DFT results

We ran GGA-PBEsol on monoclinic Ba5Te3SSe (space group Cm, #8) and found that its B_0 is 35 GPa.
When HgTlGaSnBr4 (space group Cm) is calculated with PET-MAD-S 1.6 (machine-learned potential), the B_0 is 14 GPa.
When orthorhombic AgCu2Sn (space group Ama2, #40) is calculated with PET-MAD-S 1.6 (machine-learned potential), the B_0 is 101 GPa.
We ran GGA-PBEsol on MgSc4C2S (space group P-6m2) and found that its B_0 is 82 GPa.
When trigonal Pb3S2Se (space group P-3m1, #164) is calculated with r2SCAN meta-GGA, the B_0 is 56 GPa.
We ran GGA-PBEsol on rhombohedral SrIn3 (space group R-3m, #166) and found that its B_0 is 33 GPa.
When tetragonal IrCuIn4 (space group P4/mmm, #123) is calculated with HSE06 hybrid DFT, the B_0 is 88 GPa.
When monoclinic Sn2Ge2S3Se (space group Cm, #8) is calculated with r2SCAN meta-GGA (remark: doubtful: it relaxed to a cell whose proportions differ from the given one's by over 8%), the B_0 is 31 GPa.
We ran PET-OMAD-S (machine-learned potential) on trigonal TiV5Al2C4 (space group P3m1, #156) and found that its B_0 is 184 GPa.
We ran GGA-PBEsol on monoclinic SnCSi3 (space group Cm, #8) and found that its B_0 is 100 GPa.
We ran r2SCAN meta-GGA on TiNb3 (space group P4/mmm) and found that its B_0 is 159 GPa.
When Pt2CuAl6 (space group P-3m1) is calculated with GGA-PBEsol, the B_0 is 124 GPa.
We ran GGA-PBEsol on SrCaBiI (space group R3m) and found that its B_0 is 24 GPa.
We ran PET-OMat-S (machine-learned potential) on orthorhombic ScGaAl2N4 (space group Cmmm, #65) and found that its B_0 is 228 GPa.
When rhombohedral Hf2CrMn3 (space group R-3m, #166) is calculated with GGA-PBEsol, the B_0 is 199 GPa.
We ran GGA-PBEsol on tetragonal AgIn3As2Te2 (space group P-4m2, #115) and found that its B_0 is 50 GPa.
We ran GGA-PBEsol on La2GdAl3Te6 (space group P1) and found that its B_0 is 55 GPa.
We ran GGA-PBEsol on tetragonal MgLaCuGa2 (space group I-4m2, #119) and found that its B_0 is 74 GPa.
When orthorhombic Sr2CuPdCl8 (space group Fmmm, #69) is calculated with GGA-PBEsol (remark: not the ground state), the B_0 is 39 GPa.
When InAlP2 (space group Pmm2) is calculated with r2SCAN meta-GGA, the B_0 is 79 GPa.
We ran HSE03 on cubic In4LaY (space group F-43m, #216) and found that its B_0 is 61 GPa.
When tetragonal Co4Al3Si (space group P4/mmm, #123) is calculated with GGA-PBEsol, the B_0 is 201 GPa.
We ran GGA-PBEsol on tetragonal Ru2CuAl3 (space group P4/mmm, #123) and found that its B_0 is 183 GPa.
When hexagonal CsAcO2 (space group P63/mmc, #194) is calculated with GGA-PBEsol, the B_0 is 64 GPa.